Computed values

| Compound | Symmetry | System | Theory | Remark | Result |
|---|---|---|---|---|---|
| nitrogen incorporated in place of oxygen in an amorphous In-Zn-O network (In-to-Zn ratio of 1 to 3) | - | charge -1, as a nitride ion, with N bonded to Zn at 1.94 Å, Zn at 1.99 Å, In at 2.19 Å, Zn at 2.21 Å, In at 2.37 Å | DFT-r2SCAN | a learned potential made the glass | harmonic wavenumber of the highest localised defect vibration (host immobilised) 589 cm^-1; QTAIM charge of that N atom -1.52 e |
| e + Ni(PH3) → PH3+ + Ni- + e (ion-pair production, gas phase) | - | - | ωB97M-V//ωB97X-D3(BJ) | not checked against measurements; unsure, as CCSD(T) disagrees; the double hybrid and the other functionals disagree | reaction threshold energy from thermochemistry at 0 K 9.54 eV |
| amorphous SiO2 with 4.1 OH per nm² | - | surface O atom (bonded to Si, and to C of the adsorbate; accepting an H bond from O; 0.9 Å below the adsorbate-free surface's top heavy atom) beside reacted HCHO (inserted into a surface Si-O bond), coverage 0.69 per nm² | r²SCAN on r²SCAN+rVV10 geometries | one small patch, and a learned potential made the glass; the surface is metastable, as it has a lower form; other products may be lower | ground-state Bader charge of O -1.39 e; Q_Bader of O (final state, incl. core-hole charge) -0.79 e |
| a-Al2O3 with an OH site density of 7.2 sites/nm² | - | reaction O-H* + PH3 → O-PH2* + H2, at a gas pressure of 10 Pa, in a 1.11 nm² simulation cell | transition-state theory on ωB97M-V//r²SCAN+rVV10 | r2SCAN+rVV10 missed its lab check on sticking probabilities; one patch of a glass that a learned potential made; other bonds change too; the slab has a lower form | log10(k_−1/s⁻¹) for the reverse step at 250 °C -10.9; base-10 logarithm of the reactive sticking coefficient, 250 °C -23.4 |
| gas-phase dissociative electron attachment e⁻ + ZnMe(NEt2) → ZnMe⁻ + NEt2 | - | - | B2GP-PLYP-D3(BJ)//ωB97X-D3(BJ) | not checked against measurements | reaction threshold energy from thermochemistry at 0 K 2.33 eV |
| tantalum mononitride | P-6m2 | isolated 0.51 nm thick (10-10) slab, thickness: 4 atomic layers, surfaces: nonequivalent, top termination: Ta, temperature: 300 K, current direction: [1-210] | DFT-r2SCAN | not checked against measurements; a lower magnetic state may have been missed | ballistic conductance per unit width 4.86 G₀/nm; ballistic conductance per unit area 0.741 ×10¹⁵ S/m²; area-normalized ballistic conductance relative to bulk 20.7; fraction of bulk conductivity at the same constant scattering time 23.0 |
| clean Ru(0001) | - | reaction C6H17N2Si* + H2O → SiMe2(NMe2)2 + OH* at a full inhibitor layer of bis(dimethylamino)dimethylsilane (bound by SiMe2(NMe2)2 → SiC6H17N2* + ½ H2; 1.9 per nm²), at a gas pressure of 10 Pa, in a 1.57 nm² simulation cell | transition-state theory on r²SCAN+rVV10 | this method missed its lab check on layers' densities and losses; the reference surface relaxed to a lower form | log10(k_des/s⁻¹) of the gaseous product at 250 °C 11.0; base-10 logarithm of the reactive sticking coefficient, 250 °C -6.5 |
| amorphous InGaZnO_x (In/Ga/Zn molar ratio 1/1/4) | - | O atom (bonded to 1 In, 1 Ga and 2 Zn; 3.65 Å from the defect) at an O vacancy (charge +2; the missing O was bonded to 1 In and 3 Zn; nearest metals Zn at 2.4 Å, Zn at 2.4 Å, Zn at 2.4 Å, In at 2.6 Å and Zn at 3.1 Å) | DFT-r2SCAN | such values missed their lab check; a learned potential made the glass; includes a lasting rearrangement of the glass | ¹⁷O quadrupole coupling C_Q (eQV_zz/h) -1.23 MHz; asymmetry ηQ of the quadrupole coupling tensor 0.82 |
| amorphous Si3N4 with 4.3 NH2 and 4.3 NH per nm² | - | inhibitor layer of CF3COOH (bound by CF3COOH + NH2* → C2O2F3* + NH3), 1.16 nm² cell, 0.9 molecules per nm² | r²SCAN+rVV10 | one patch of a glass that a learned potential made; the slab has a lower form | slab highest occupied molecular orbital (HOMO) energy, E − E_vac -5.11 eV; conduction band minimum of the slab relative to vacuum -1.90 eV |
| reaction 1/2 [RuF5]2(g) + 9/8 Si2H6(g) → RuSi(s) + 5/4 SiF4(g) + 27/8 H2(g) | - | - | optB88-vdW//rev-vdW-DF2 | this method missed its lab check, putting depositions too far uphill | ΔE_elec of reaction -11.05 eV; reaction Gibbs energy at 200 °C with all gaseous species at partial pressures of 1 bar -12.64 eV; reaction Gibbs energy at 300 °C with all gaseous species at partial pressures of 1 bar -12.94 eV; reaction Gibbs energy at 400 °C with all gaseous species at partial pressures of 1 bar -13.25 eV |
| w-Al0.67Sc0.33N(0001) capacitor (Al(111) electrodes, shorted, V = 0) | - | thickness 12 cation planes, cation-ordered alloy (zigzag chains of the less abundant cation), fcc-Al strained in plane to the ferroelectric, atomically sharp interfaces, monodomain | RPBE on r²SCAN+rVV10 geometries | the same calculation in HSE06 missed its lab check; an electrode reconstructed | electron Schottky barrier height with polarization pointing away from the interface 0.80 eV; φBn at the interface where P points from the film into the electrode 0.98 eV; hole Schottky barrier height with polarization pointing away from the interface 2.19 eV; hole SBH at the interface on the head side of the polarization vector 2.00 eV |
| La- and Nb-codoped o-Hf0.5Zr0.5O2 (Pca2₁), La at 12.5% and Nb at 12.5% of the cation sublattice | - | no applied stress, random alloy modelled by one Hf12Zr12La4Nb4O64 SQS, single-domain, axis convention: 1 the longest axis, 3 parallel to P on the fluorite-referenced branch | r²SCAN+rVV10 | not checked against measurements; linear only in small strains | second-order elastic constant C44 76 GPa; second-order elastic constant C55 63 GPa; second-order elastic constant C66 102 GPa |
| bare (10-10) face of GaN | - | Si atom (in C3H9Si; bonded to 3 C, and to N of the surface) of the adsorbed product of the step SiMe3(NMe2) → SiMe3* + NMe2*, coverage = 1.01/nm2 | r²SCAN on r²SCAN+rVV10 geometries | the product may have lower forms | ground-state Bader charge of Si 2.83 e; Q_Bader of Si (final state, incl. core-hole charge) 2.04 e; ΔN_Bader of the adsorbate (core-hole state minus ground state, overestimates charge transfer) 0.38 |
| *C2H4 → *CH2CH + *H on Rh(111) predosed with carbon to 4.0 atoms nm⁻² | - | slab area 1.01 × 10⁻¹⁴ cm² per cell | harmonic transition-state theory on RPBE//rev-vdW-DF2 | any barrier to entering the layer is left out | log10 of the reactive sticking coefficient at 300 °C, neglecting site blocking by the layer -6.9 |
| amorphous In-Ga-Zn oxide (In:Ga:Zn = 1:3:2) | - | O atom (neighbours Ga at 1.83 Å (which has 3 O), Zn at 1.95 Å (4 O), In at 2.16 Å (5 O); 3.12 Å from the defect) at an O vacancy (charge +1; the missing O was bonded to 2 Ga and 1 Zn; nearest metals Ga at 1.9 Å, Zn at 2.0 Å, Ga at 2.2 Å, Ga at 3.7 Å and Zn at 3.9 Å) | LAK on r²SCAN geometries | a learned potential made the glass; this form is never the stable one in HSE06 | local s spin magnetization inside the PAW sphere 0.004 electrons; spin-up minus spin-down p occupancy of the atom's PAW sphere 0.062 electrons |
| one Li atom on suspended single-layer h-BN with a double vacancy | - | - | rev-vdW-DF2 on r²SCAN+rVV10 geometries | not checked against measurements; leaving the opening costs more | energy barrier for passing through the monolayer from the landing site 0.50 eV |